Task: estimate the DFT-PBEsol result for lanthanum scandium oxide (LaSc3O6) (Imm2, #44) (+1% biaxial strain in the (010) plane, other dimensions held).
Answer: theoretical smallest direct gap 3.509 eV

Q: What does DFT-PBEsol give for calcium iridium zinc oxide (Ca2IrZnO6) (R3, #146)?
A: The magnetic moment is 0.3 μB per atom.

Q: What does DFT-PBEsol give for Cd3ZnSeTe3 (P3m1)?
A: The theoretical band gap is 0.4 eV.

Task: estimate the MACE-MPA-0+D3(BJ) (machine-learned potential) result for In2Ga4Te3S3 (Cm, #8).
Answer: volume 26 Å³ per atom

Task: estimate the DFT-PBEsol result for ErAlP2O8 (I-4m2, #119).
Answer: density 5.058 g/cm³, mean distance to the nearest neighbour 1.652 Å, lattice constant a 6.619 Å, lattice constant c 5.757 Å and mean distance from the Al site to its 8 nearest neighbours 2.149 Å

Q: What does DFT (LDA) give for intermetallic PtNi3Al4 (Im-3m, #229)?
A: The formation energy is -0.7 eV per atom.

Q: What does r2SCAN+rVV10 give for Ga2Te5 (C2/c)?
A: The electron effective mass is 0.31 electron masses.

Q: What does DFT (r2SCAN) give for strontium magnesium iron oxide (Sr3MgFe2O9) (P-3m1, #164) (-1.5% biaxial strain in the (0001) plane)?
A: The strain normal to the (0001) plane is 0.926 %.

Task: estimate the DFT-PBEsol result for cadmium copper zinc oxide (CdCuZn2O4) (P2/m, #10).
Answer: reflectance at 589 nm 13.14 %, refractive index at 589 nm 2.032, extinction coefficient at 589 nm 0.406, refractive index at 193 nm 1.907 and extinction coefficient at 193 nm 0.893

Q: What does DFT (r2SCAN) give for Ga4Al2N5P (Cm, #8)?
A: The volume is 12 Å³ per atom.

Task: estimate the hybrid DFT (HSE06) result for potassium aluminate (Pbca, #61) (remark: doubtful).
Answer: hole mass (harmonic mean over directions) 3.765 m_e

Task: estimate the DFT-PBEsol result for strontium trisulfide (Aea2, #41) (+2.4% biaxial strain in the (001) plane, other dimensions held) (remark: doubtful: two programs disagree under PBEsol).
Answer: electron effective mass 0.69 electron masses